Simulation summary

formula	symmetry	system	functional	remark	result	lab value
Pt1 Si5 W3	Imm2, #44	-	SevenNet-0 (machine-learned potential)	without LO-TO splitting	top zone-centre optical mode 325 1/cm	-
O3 Pb1 Zr2	P6̄m2, #187	6 GPa	DFT (PBEsol)	-	length of lattice vector a 3.088 Å; cell length c 9.785 Å; theoretical density 8.992 g/cm³; average nearest-neighbour interatomic distance 2.292 Å; minimum distance from Pb to its nearest neighbors 2.850 Å; distance from Pb to its farthest first-shell neighbor 3.088 Å	-
fcc Ta	-	-	DFT (PBEsol)	-	theoretical density 16.52 g/cm³; average nearest-neighbour interatomic distance 2.952 Å; length of lattice vector a 4.174 Å; minimum pair distance r_min around Ta sites 2.952 Å	Ta (Im-3m): density = 16.654 g/cm³ (given as specific gravity)
As2 Be2 Mg1	P3̄m1, #164	-	PBEsol+D3	-	elastic constant C33 151.2 GPa; elastic constant C44 26.14 GPa; polycrystalline Poisson's ratio ν (Hill average) 0.248; polycrystalline longitudinal elastic wave velocity v_l 5.472 km/s; polycrystalline transverse sound velocity 3.165 km/s; Debye temperature Θ_D from the average sound velocity 421.0 K	-
C3 Hf2 V1	C2/m, #12	+1% [010] uniaxial strain	DFT (PBE)	-	distance from V to its farthest first-shell neighbor 2.227 Å; mean transverse normal strain -0.206 %	-
rock-salt InSb	Fm3̄m, #225	+1% [111] uniaxial strain	DFT (PBE)	-	calculated electronic band gap 0.0 eV	unstrained InSb (sphalerite, F-43m): band gap = 0.18 eV (at Γ)
C1 Ge1 Pb2	P6₃mc, #186	+2.4% [11̄00] uniaxial strain	MACE-MPA-0 (machine-learned potential)	-	V/N 25 Å³ per atom	-
Th2Zn17	R-3m	on the lattice of Th2Co17	r2SCAN meta-GGA	-	DOS within ~0.4 eV of E_F 0.168 states/eV per atom	-